Relaxed structures from a DFT study of Si on Ga's site at the Ga core of the Frank partial of vacancy type in GaAs (F-43m)

They can include metastable forms and reference structures, such as a clean host or a free molecule. Learned potentials proposed many of the starting structures, and made any amorphous part.

The defect in the dipole's cell (As308Ga307Si, charge +1), relaxed in r2SCAN:
616
Lattice="21.3215 -21.2769 -1.8854 20.0624 21.2769 1.9412 0 0 16.0337" pbc="T T T"
As 23.97 -11.877 0.049
Ga 26.289 -11.042 0.028
As 26.292 -8.584 0.032
Ga 28.538 -7.614 0.007
As 33.067 -7.454 0.032
Ga 7.88 -6.633 0.042
Ga 35.267 -6.258 0.05
As 28.512 -5.205 0.021
Ga 24.011 -4.545 0.041
As 7.918 -4.168 0.03
Ga 30.554 -3.879 0.034
As 35.275 -3.734 0.049
Ga 10.284 -3.614 -0.032
Ga 3.354 -2.959 0.029
As 24.104 -2.11 0.039
Ga 29.541 -1.696 0.033
Ga 26.365 -1.223 0.021
As 3.496 -0.476 0.043
As 37.706 -0.356 0.049
As 19.104 -18.346 0.09
Ga 21.492 -17.582 0.093
As 21.583 -15.12 0.072
Ga 23.94 -14.34 0.059
Ga 16.946 -14.103 0.076
As 17.001 -11.637 0.069
Ga 19.348 -10.95 0.064
Ga 12.433 -10.401 0.076
As 19.381 -8.501 0.062
As 12.448 -7.946 0.089
Ga 21.703 -7.756 0.052
Ga 14.818 -7.389 0.059
As 21.711 -5.311 0.053
As 14.85 -4.958 0.061
Ga 17.196 -4.329 0.066
Ga 37.631 -2.849 0.054
As 17.249 -1.91 0.089
Ga 19.563 -1.175 0.068
Ga 12.707 -0.593 0.095
Ga 14.957 2.115 0.216
As 12.602 1.738 0.872
Ga 9.475 7.569 1.786
As 7.362 6.182 1.938
As 14.097 7.656 1.925
As 9.537 10.029 1.875
Ga 11.687 11.335 1.912
Ga 18.623 11.883 1.942
Ga 20.96 15.088 1.944
Ga 27.461 -14.291 2.034
As 27.476 -11.789 2.039
Ga 29.689 -10.622 2.014
As 29.761 -8.159 2.031
Ga 25.152 -7.768 2.039
Ga 31.89 -6.782 2.04
As 25.153 -5.317 2.041
Ga 27.41 -4.386 2.026
As 31.886 -4.272 2.04
As 4.494 -3.851 2.032
Ga 6.893 -3.175 2.034
Ga 34.049 -2.933 2.047
As 27.728 -1.954 2.029
Ga 22.997 -1.252 2.048
As 7.169 -0.66 2.023
As 34.062 -0.306 2.04
Ga 4.813 0.315 2.021
Ga 31.87 0.995 2.029
As 22.991 1.177 2.044
Ga 25.297 1.952 2.031
As 4.969 2.815 2.01
As 32.155 3.478 2.02
Ga 7.377 3.606 2.017
Ga 34.54 4.032 2.023
As 25.302 4.361 2.021
As 18.536 4.521 2.043
Ga 27.648 4.925 2.02
Ga 20.824 5.287 2.024
As 34.65 6.519 2.012
As 27.727 7.361 2.003
As 20.841 7.733 1.984
Ga 30.107 7.865 2.007
Ga 23.147 8.463 2.018
Ga 16.34 8.582 1.96
As 30.124 10.323 1.997
As 23.16 10.945 2.027
As 16.325 11.025 1.96
Ga 25.539 11.623 2.009
As 25.571 14.061 1.969
As 18.624 14.329 1.953
As 21.049 17.547 1.969
As 22.679 -18.411 2.102
Ga 17.936 -17.493 2.094
As 25.119 -15.15 2.066
As 18.062 -15.014 2.08
Ga 20.424 -14.28 2.077
As 20.48 -11.816 2.067
As 13.546 -11.334 2.07
Ga 22.816 -11.047 2.056
Ga 15.901 -10.716 2.073
As 22.843 -8.589 2.053
As 15.925 -8.266 2.074
As 8.964 -7.563 2.055
Ga 18.273 -7.624 2.067
Ga 11.316 -6.96 2.064
As 18.297 -5.187 2.071
As 11.328 -4.477 2.069
Ga 20.611 -4.456 2.06
Ga 13.738 -4.113 2.066
As 20.691 -2.019 2.062
As 13.71 -1.718 2.075
Ga 16.088 -1.077 2.081
Ga 38.948 0.452 2.051
As 16.258 1.315 2.092
Ga 18.524 2.089 2.062
Ga 13.998 5.261 2.127
As 11.574 4.746 2.538
As 12.751 1.501 3.387
As 10.853 6.884 3.662
Ga 12.899 8.28 3.905
As 12.896 10.713 3.923
As 15.142 14.251 3.943
As 17.497 17.6 3.948
As 19.967 20.871 3.948
Ga 26.277 -11.041 4.045
As 26.284 -8.581 4.046
As 12.451 -7.935 4.045
Ga 28.514 -7.581 4.027
As 33.072 -7.467 4.042
As 28.498 -5.183 4.038
Ga 24.015 -4.548 4.049
Ga 30.552 -3.877 4.041
As 35.275 -3.735 4.049
Ga 3.355 -2.962 4.03
Ga 29.541 -1.695 4.017
Ga 26.369 -1.229 4.045
As 3.501 -0.481 3.999
Ga 1.162 0.394 3.995
As 30.533 0.501 4.038
Ga 35.354 0.516 4.036
As 26.398 1.153 4.046
Ga 21.862 2.011 4.049
Ga 15.048 2.115 4.028
As 8.556 2.61 4.044
As 35.615 3.047 4.032
Ga 3.749 3.65 3.995
As 28.736 4.119 4.043
As 21.915 4.448 4.037
Ga 31.124 4.48 4.037
Ga 24.222 5.178 4.043
Ga 17.44 5.351 4.046
As 31.211 6.939 4.017
Ga 33.576 7.482 4.019
As 24.282 7.614 4.001
As 17.45 7.795 3.987
Ga 26.623 8.27 3.987
Ga 19.759 8.564 3.998
As 26.652 10.706 3.986
As 19.802 11.048 3.976
Ga 29.03 11.256 4
Ga 15.132 11.776 3.952
Si 22.071 11.793 3.982
As 22.118 14.192 3.974
Ga 24.499 14.951 3.984
Ga 17.452 15.137 3.956
Ga 19.865 18.396 3.957
As 19.106 -18.347 4.102
Ga 21.493 -17.585 4.106
As 21.581 -15.122 4.084
Ga 23.938 -14.344 4.074
Ga 16.944 -14.108 4.082
As 23.963 -11.879 4.063
As 17.001 -11.642 4.075
Ga 19.348 -10.952 4.072
Ga 12.44 -10.389 4.06
As 19.382 -8.502 4.069
Ga 21.705 -7.758 4.06
Ga 14.817 -7.37 4.084
Ga 7.873 -6.629 4.061
Ga 35.268 -6.261 4.058
As 21.714 -5.313 4.061
As 14.841 -4.933 4.094
Ga 17.193 -4.326 4.076
As 7.904 -4.16 4.065
Ga 37.63 -2.848 4.063
As 24.106 -2.113 4.053
As 17.249 -1.907 4.066
Ga 19.562 -1.17 4.056
Ga 12.714 -0.785 4.134
As 37.705 -0.354 4.053
Ga 8.248 0.109 4.147
As 19.563 1.261 4.091
As 15.178 4.51 4.087
Ga 10.275 -3.638 4.175
Ga 11.03 3.091 4.251
As 10.356 -1.22 4.814
Ga 28.613 1.829 4.8
Ga 9.561 7.328 5.787
As 9.602 9.878 5.831
As 7.351 6.145 5.9
As 13.999 7.526 5.937
As 23.16 10.945 5.944
Ga 11.688 11.313 5.925
Ga 27.495 -14.312 6.047
As 27.492 -11.805 6.036
Ga 29.719 -10.666 5.957
As 29.774 -8.187 6.004
Ga 31.888 -6.78 6.038
Ga 27.409 -4.378 6.047
As 31.886 -4.267 6.046
As 4.471 -3.845 6.044
As 27.747 -1.949 6.046
As 34.123 -0.336 6.049
Ga 4.666 0.337 6.03
Ga 31.931 0.873 6.039
Ga 25.223 1.911 6.041
As 4.952 2.818 5.998
As 32.152 3.414 6.03
Ga 7.377 3.598 6.016
Ga 34.525 4.022 6.034
As 25.343 4.343 6.03
Ga 27.673 5.061 6.025
Ga 20.808 5.276 6.044
As 34.648 6.51 6.026
As 27.713 7.459 6.014
As 20.853 7.725 6.007
Ga 30.111 7.885 6.015
Ga 16.252 8.514 5.983
Ga 23.157 8.465 5.982
As 30.132 10.339 6.008
As 16.3 10.979 5.952
Ga 25.543 11.604 5.974
Ga 18.602 11.86 5.997
As 25.571 14.047 5.999
As 18.615 14.313 5.965
Ga 20.953 15.079 5.994
As 21.047 17.541 5.952
As 22.69 -18.409 6.114
Ga 17.933 -17.491 6.102
As 25.138 -15.15 6.075
As 18.059 -15.012 6.09
Ga 20.42 -14.279 6.086
As 20.478 -11.816 6.078
As 13.535 -11.314 6.078
Ga 22.813 -11.045 6.067
Ga 15.898 -10.73 6.079
As 22.841 -8.587 6.064
As 15.926 -8.285 6.076
Ga 25.15 -7.764 6.052
As 8.975 -7.57 6.063
Ga 18.271 -7.629 6.075
Ga 11.363 -7.089 6.077
As 25.153 -5.313 6.054
As 18.293 -5.195 6.077
As 11.412 -4.662 6.083
Ga 20.606 -4.463 6.065
Ga 13.749 -4.011 6.1
Ga 6.841 -3.162 6.066
Ga 34.065 -2.949 6.055
As 20.663 -2.028 6.068
As 13.859 -1.567 6.142
Ga 22.974 -1.263 6.055
Ga 16.208 -1.035 6.087
As 6.925 -0.636 6.084
Ga 38.958 0.449 6.058
As 22.945 1.166 6.052
As 16.058 1.368 6.134
Ga 18.39 2.104 6.08
As 18.507 4.533 6.071
Ga 13.901 5.076 6.072
As 12.113 3.431 6.384
As 10.386 -1.185 7.34
Ga 28.613 1.831 7.274
As 10.709 6.862 7.842
Ga 12.833 8.202 7.934
As 12.884 10.664 7.931
Ga 26.291 -11.042 8.045
As 26.293 -8.584 8.05
Ga 28.539 -7.614 8.024
As 33.068 -7.454 8.048
As 28.512 -5.206 8.039
As 7.918 -4.166 8.049
Ga 10.283 -3.613 7.985
Ga 3.353 -2.951 8.049
Ga 26.365 -1.223 8.039
Ga 8.338 0.21 7.963
Ga 1.159 0.396 8.033
As 30.531 0.502 8.038
As 26.4 1.158 8.036
As 8.588 2.821 8.045
As 35.614 3.045 8.039
Ga 3.769 3.65 8.004
As 28.734 4.127 8.014
As 21.923 4.448 8.043
Ga 31.124 4.483 8.018
Ga 24.221 5.2 8.009
As 31.209 6.942 8.019
Ga 33.571 7.497 8.024
As 24.263 7.641 8.005
As 17.444 7.776 7.984
Ga 26.609 8.277 8.029
Ga 19.734 8.575 8.001
As 26.619 10.711 8.003
As 19.742 11.025 7.991
Ga 29.002 11.254 8.003
Ga 15.12 11.759 7.953
Ga 22.046 11.814 7.995
As 15.138 14.244 7.951
As 22.114 14.257 7.991
Ga 24.466 14.969 7.996
Ga 17.451 15.134 7.973
As 17.5 17.601 7.955
Ga 19.876 18.393 7.962
As 19.994 20.871 7.952
As 19.104 -18.344 8.108
Ga 21.492 -17.582 8.11
As 21.584 -15.12 8.089
Ga 23.941 -14.34 8.077
Ga 16.945 -14.102 8.094
As 23.972 -11.877 8.067
As 17 -11.637 8.088
Ga 19.347 -10.951 8.082
Ga 12.425 -10.4 8.092
As 19.381 -8.501 8.079
As 12.447 -7.946 8.106
Ga 21.703 -7.756 8.069
Ga 14.817 -7.39 8.076
Ga 7.87 -6.633 8.061
Ga 35.268 -6.261 8.068
As 21.71 -5.311 8.07
As 14.85 -4.959 8.077
Ga 24.01 -4.546 8.058
Ga 17.196 -4.33 8.083
Ga 30.554 -3.88 8.052
As 35.277 -3.735 8.066
Ga 37.633 -2.848 8.073
As 24.104 -2.111 8.056
As 17.249 -1.911 8.105
Ga 29.542 -1.697 8.054
Ga 19.563 -1.175 8.085
Ga 12.707 -0.594 8.111
As 3.497 -0.47 8.059
As 37.707 -0.355 8.065
Ga 35.356 0.514 8.061
As 19.569 1.257 8.053
Ga 21.866 2.011 8.057
As 15.111 4.519 8.117
Ga 17.386 5.344 8.081
Ga 14.957 2.115 8.233
Ga 10.734 4.354 8.159
As 12.602 1.737 8.887
Ga 9.475 7.569 9.801
As 14.092 7.653 9.941
As 9.539 10.029 9.89
Ga 11.69 11.335 9.925
Ga 29.693 -10.622 10.031
As 29.762 -8.159 10.048
Ga 27.41 -4.386 10.043
As 4.507 -3.83 10.049
As 27.727 -1.953 10.047
As 7.175 -0.65 10.04
Ga 4.815 0.32 10.037
Ga 31.871 0.996 10.047
Ga 25.294 1.96 10.047
As 4.97 2.819 10.027
As 32.153 3.479 10.038
Ga 7.377 3.607 10.034
Ga 34.539 4.032 10.04
As 25.297 4.371 10.036
Ga 27.643 4.932 10.035
Ga 20.822 5.298 10.044
As 7.363 6.184 9.954
As 34.649 6.519 10.03
As 27.719 7.367 10.02
As 20.844 7.739 10.013
Ga 30.1 7.869 10.023
Ga 23.153 8.483 10.013
Ga 16.334 8.582 9.982
As 30.114 10.327 10.011
As 23.185 10.927 9.987
As 16.305 11.024 9.968
Ga 25.524 11.613 10.004
Ga 18.602 11.871 9.991
As 25.565 14.058 9.997
As 18.633 14.324 9.974
Ga 20.968 15.113 9.992
As 21.044 17.568 9.977
As 22.679 -18.41 10.12
Ga 17.936 -17.492 10.111
As 25.12 -15.149 10.084
As 18.062 -15.014 10.097
Ga 20.424 -14.28 10.094
Ga 27.462 -14.291 10.052
As 20.48 -11.816 10.084
As 27.479 -11.789 10.057
As 13.54 -11.333 10.087
Ga 22.817 -11.047 10.073
Ga 15.896 -10.716 10.09
As 22.843 -8.589 10.07
As 15.923 -8.266 10.091
Ga 25.152 -7.768 10.056
As 8.96 -7.562 10.071
Ga 18.272 -7.624 10.084
Ga 11.311 -6.959 10.08
Ga 31.891 -6.784 10.057
As 25.153 -5.317 10.059
As 18.297 -5.187 10.088
As 11.327 -4.477 10.086
Ga 20.611 -4.456 10.076
As 31.888 -4.274 10.057
Ga 13.737 -4.114 10.083
Ga 6.898 -3.16 10.05
Ga 34.051 -2.934 10.064
As 20.691 -2.019 10.078
As 13.71 -1.719 10.091
Ga 22.997 -1.25 10.065
Ga 16.087 -1.078 10.097
As 34.063 -0.306 10.057
Ga 38.948 0.455 10.068
As 22.99 1.179 10.062
As 16.257 1.314 10.109
Ga 18.524 2.089 10.079
As 18.536 4.52 10.061
Ga 13.994 5.259 10.144
As 11.571 4.745 10.553
As 12.746 1.498 11.402
As 10.85 6.883 11.679
Ga 12.896 8.279 11.922
As 12.891 10.712 11.94
Ga 28.514 -7.581 12.044
Ga 3.354 -2.954 12.043
Ga 29.541 -1.694 12.034
As 3.502 -0.474 12.017
Ga 1.161 0.394 12.014
Ga 15.043 2.109 12.044
As 35.614 3.048 12.049
Ga 3.749 3.65 12.013
As 31.206 6.943 12.033
Ga 33.572 7.484 12.036
As 24.268 7.629 12.018
As 17.436 7.776 12.003
Ga 26.608 8.281 12.004
Ga 19.729 8.583 12.015
As 26.636 10.715 12.003
As 19.747 11.033 11.992
Ga 29.013 11.256 12.016
Ga 15.125 11.773 11.969
Ga 22.068 11.803 12
As 15.144 14.25 11.96
As 22.121 14.257 11.989
Ga 24.474 14.978 12
Ga 17.457 15.134 11.973
As 17.499 17.6 11.965
Ga 19.865 18.404 11.974
As 19.967 20.878 11.965
As 19.106 -18.347 12.118
Ga 21.493 -17.585 12.124
As 21.582 -15.122 12.102
Ga 23.938 -14.344 12.091
Ga 16.943 -14.107 12.099
As 23.964 -11.879 12.08
As 17 -11.642 12.091
Ga 19.347 -10.952 12.088
Ga 26.278 -11.041 12.061
Ga 12.431 -10.388 12.078
As 26.284 -8.581 12.063
As 19.382 -8.502 12.086
As 12.449 -7.935 12.061
Ga 21.705 -7.758 12.076
As 33.073 -7.467 12.06
Ga 14.816 -7.37 12.101
Ga 7.862 -6.629 12.074
Ga 35.269 -6.263 12.073
As 21.714 -5.312 12.078
As 28.499 -5.183 12.055
As 14.841 -4.933 12.111
Ga 24.015 -4.547 12.066
Ga 17.192 -4.326 12.093
As 7.903 -4.159 12.079
Ga 30.552 -3.876 12.058
As 35.277 -3.736 12.066
Ga 37.632 -2.847 12.078
As 24.106 -2.112 12.07
As 17.248 -1.907 12.083
Ga 19.562 -1.17 12.073
Ga 26.367 -1.223 12.062
As 37.706 -0.353 12.07
As 30.53 0.504 12.055
Ga 35.355 0.516 12.053
As 26.395 1.16 12.062
As 19.562 1.262 12.108
Ga 21.861 2.015 12.066
As 8.556 2.613 12.062
As 28.731 4.125 12.06
As 15.169 4.502 12.104
As 21.914 4.451 12.054
Ga 31.12 4.484 12.054
Ga 24.218 5.196 12.059
Ga 17.429 5.342 12.063
Ga 10.273 -3.639 12.193
Ga 12.712 -0.787 12.151
Ga 8.25 0.113 12.165
Ga 11.029 3.091 12.267
As 10.355 -1.221 12.833
Ga 28.611 1.833 12.815
Ga 9.561 7.327 13.805
As 7.351 6.145 13.919
As 9.604 9.877 13.851
Ga 11.69 11.312 13.945
Ga 29.718 -10.666 13.974
As 29.774 -8.187 14.021
Ga 4.666 0.337 14.048
As 4.952 2.818 14.017
As 32.15 3.416 14.045
Ga 7.377 3.598 14.035
As 25.337 4.353 14.049
Ga 27.668 5.067 14.043
As 34.647 6.511 14.042
As 13.993 7.523 13.955
As 27.705 7.466 14.03
As 20.856 7.731 14.012
Ga 30.104 7.889 14.033
Ga 16.245 8.514 13.995
Ga 23.163 8.484 14.02
As 30.122 10.342 14.027
As 23.186 10.926 14.017
As 16.28 10.978 13.977
Ga 25.53 11.594 14.013
Ga 18.581 11.848 13.982
As 25.564 14.044 14.004
As 18.623 14.308 13.978
Ga 20.96 15.104 13.979
As 21.042 17.562 13.978
As 22.691 -18.41 14.131
Ga 17.934 -17.492 14.118
As 25.138 -15.151 14.092
As 18.059 -15.012 14.106
Ga 20.419 -14.279 14.102
Ga 27.495 -14.312 14.065
As 20.477 -11.815 14.094
As 27.492 -11.805 14.053
As 13.535 -11.314 14.093
Ga 22.813 -11.044 14.083
Ga 15.898 -10.729 14.095
As 22.841 -8.586 14.081
As 15.926 -8.285 14.093
Ga 25.149 -7.763 14.068
As 8.975 -7.57 14.075
Ga 18.271 -7.629 14.091
Ga 11.363 -7.089 14.093
Ga 31.888 -6.78 14.055
As 25.153 -5.312 14.07
As 18.293 -5.194 14.093
As 11.412 -4.662 14.1
Ga 20.606 -4.462 14.082
Ga 27.409 -4.377 14.062
As 31.886 -4.267 14.062
Ga 13.749 -4.011 14.117
As 4.471 -3.845 14.056
Ga 6.841 -3.163 14.079
Ga 34.065 -2.949 14.07
As 20.663 -2.027 14.084
As 27.746 -1.948 14.061
Ga 22.974 -1.261 14.072
Ga 16.208 -1.035 14.104
As 6.925 -0.636 14.1
As 34.122 -0.336 14.065
Ga 38.958 0.449 14.077
Ga 31.93 0.875 14.055
As 22.945 1.167 14.067
Ga 25.22 1.92 14.058
Ga 18.389 2.104 14.096
Ga 34.524 4.023 14.051
As 18.507 4.532 14.086
Ga 13.896 5.073 14.09
Ga 20.805 5.287 14.058
As 13.858 -1.567 14.159
As 16.057 1.367 14.151
As 12.109 3.428 14.401
Ga 28.612 1.833 15.288
As 10.385 -1.185 15.36
As 10.709 6.861 15.861
Ga 8.334 0.205 15.981
As 26.399 1.158 16.05
Ga 3.769 3.65 16.022
As 28.734 4.128 16.028
Ga 31.123 4.483 16.035
Ga 24.221 5.2 16.039
As 31.209 6.942 16.033
Ga 33.571 7.497 16.04
As 24.264 7.641 16.038
As 17.444 7.776 15.996
Ga 12.833 8.201 15.954
Ga 19.734 8.575 16
As 12.884 10.664 15.956
As 26.619 10.711 16.037
As 19.742 11.025 15.987
Ga 29.002 11.254 16.033
Ga 15.12 11.759 15.978
Ga 22.046 11.814 16.002
As 15.138 14.244 15.969
As 22.114 14.257 15.987
Ga 24.465 14.969 15.996
Ga 17.451 15.134 15.971
As 17.5 17.601 15.973
Ga 19.876 18.393 15.985
As 19.994 20.871 15.977
Ga 1.16 0.395 16.053
As 30.53 0.503 16.054
Ga 35.355 0.514 16.077
As 19.569 1.257 16.07
Ga 21.866 2.011 16.072
As 8.587 2.818 16.063
As 35.614 3.044 16.055
As 21.923 4.448 16.055
As 15.111 4.519 16.133
Ga 17.386 5.344 16.094
Ga 26.609 8.276 16.053
Ga 10.734 4.352 16.179
